Calculated properties

We ran r²SCAN on an O atom (of a hydroxyl; neighbours In at 2.13 Å (which has 5 O), In at 2.19 Å (6 O); H at 0.979 Å; 0.98 Å from the defect) at interstitial H (charge +1; as a hydroxyl; nearest metals Zn at 2.3 Å, In at 2.5 Å, In at 2.6 Å, Ga at 2.8 Å and Zn at 3.0 Å) in amorphous InGaZnO₄ (a-InGaZnO₄) (remark: such values missed their lab check; a learned potential made the glass; the sign means little, as η is near 1) and found that its C_Q (e²qQ/h) of ¹⁷O is 6.06 MHz and its quadrupolar asymmetry is 0.97.